When SnHf2TiO8 (space group P3m1, No. 156) is calculated with MACE-MPA-0+D3(BJ) (machine-learned potential), the maximum zone-centre vibrational frequency of the computational cell is 920.5 cm^-1.
When the (110) surface of CoNiAl2 (space group P4/mmm) (4.0 Å film) is calculated with PBEsol, the ⟨d_NN⟩ is 2.461 Å, the film thickness (nucleus to nucleus) is 2.183 Å and the shortest interatomic contact is 2.458 Å.
We ran MACE-MPA-0+D3(BJ) (machine-learned potential) on an atomically thin sheet of ZrSnS4 (space group P2/m, No. 10) (1 monolayer) and found that its cleavage energy is 0.45 J/m².
We ran PET-OMat-S (machine-learned potential) on PdNi3Si4 (space group P21/m, No. 11) and found that its lowest ω_opt(Γ) (< 0 if imaginary) is 96.83 cm^-1.
When the Pb_Al defect (site 1 of 2) in ordered In0.4Al0.6As (space group C2, No. 5) (on 1 of 9 sublattice sites) is calculated with PBEsol (remark: doubtful), the net μ_spin per cell is 0.334 μB and the maximum local spin moment is 0.032 μB.
We ran rVV10 on a sheet of SnGeBi4S8 (space group C2/m) (1 layer) and found that its cleavage energy is 0.36 J/m².
When the Va_Bi^0 defect in Ni3InBi (space group P-6m2, No. 187) (30-atom supercell) is calculated with LDA, the electronic DOS in a window of about ±0.4 eV centered on the Fermi energy is 0.908 states/eV per atom.
We ran r2SCAN+D4 on the Hg_Al defect (6-fold site) in InGaAl2O6 (space group Cm, No. 8) (on 1 of 6 sublattice sites) (remark: doubtful: it includes the strain energy of another functional's geometry) and found that its energy of substitution is 8.58 eV.
When the Te_Se^0 defect (next to 3 Bi and 3 Sb) in a sheet of Bi2Sb2Se3Te3 (20-atom supercell) is calculated with HSE06@PBE (remark: doubtful), the VBM depth below vacuum is 5.91 eV.
We ran LDA on Ni2AuAg (space group C2/m) and found that its magnetic moment per atom is 0.19 μ_B/atom.
We ran PBEsol on K3SbO4 (space group P2/c, No. 13) and found that its a is 6.531 Å, its b is 7.349 Å, its length of lattice vector c is 5.691 Å, its mass per unit volume is 3.884 g/cc, its ⟨d_NN⟩ is 2.230 Å and its conventional unit cell angle β is 108.5 °.
We ran r²SCAN on SiGeN2O (space group P21, No. 4) and found that its enthalpy of formation is -1.24 eV per atom.